Calculated properties

Q³ α-cristobalite SiO2(101) surface (4.9 SiOH nm⁻²), band of the bend of OH bonded to Hf and Si (mixed with the Si-O stretch of OH bonded to Si; bend of OH bonded to Si; the higher in wavenumber of 2 such; 2 modes per cell) at the reacting site before the step Hf-O-H* + ZnEt2 → Hf-O-ZnEt* + C2H6 (earlier: HfCl4 binds at O-H and loses Cl as HCl, then H2O replaces the grafted group's Cl with OH, releasing HCl (three times)), cell area 1.6 nm² by r²SCAN+rVV10 -> band composition (share of the assigned motion) 36 %